First-principles data

1. tetragonal TiAlN$_{2}$ (001) [rock salt (100)] contact to loellingite iron diarsenide (101): r2SCAN+rVV10 with HSE06 band edges (remark: this method failed a lab check: a barrier's change between two metals on one substrate) n-type Schottky barrier 0.49 eV, p-type Schottky barrier 0.83 eV
2. film of platinum silicide on AlGaSb$_{2}$ (001): r2SCAN with HSE06 band edges (remark: this method failed a lab check: a barrier's change between two contacts on one III–V crystal; this method failed a lab check: a barrier's change between two nitrides or other such compounds on Si or Ge) n-type Schottky barrier 0.50 eV, p-type Schottky barrier 0.35 eV